Simulation summary

carbon disulfide (#205), pressurized to 1.5 GPa / rVV10 / computed bandgap 2.7 eV
WSn3S6Se2 (Pm) / HSE06 hybrid DFT / computed bandgap 0.0 eV